Computed values

When Fe4Mn3V3Si2C2 [F-43m] is calculated with r²SCAN, the bulk modulus is 169 GPa.
When Sn2BaAs2 [R-3m] is calculated with r2SCAN+rVV10, the bulk modulus is 45 GPa.
We ran r²SCAN on Ti3MnN3 [P4/nmm] and found that its bulk modulus is 225 GPa.
We ran r²SCAN on Al2Zn2CuNi4Ta [R-3m] and found that its bulk modulus is 172 GPa.
When TiMoO4F2 [P1] is calculated with r2SCAN+rVV10, the bulk modulus is 36 GPa.
We ran r2SCAN+U on iron(II) molybdate [Cmmm] and found that its bulk modulus is 225 GPa.
When RuSr2H6 [Fm-3m] is calculated with r²SCAN, the bulk modulus is 53 GPa.
When NiCo3Mn3Hf [R-3m] is calculated with r²SCAN, the bulk modulus is 171 GPa.
We ran r2SCAN+rVV10 on TlPm2CaN [P4/mmm] and found that its bulk modulus is 78 GPa.
When Cr5MnN3 [Cm] is calculated with r²SCAN, the bulk modulus is 136 GPa.
When Ni7Ge [Fm-3m] is calculated with r²SCAN, the bulk modulus is 208 GPa.
When tricobalt tetraselenide [C2/c] is calculated with r²SCAN, the bulk modulus is 86 GPa.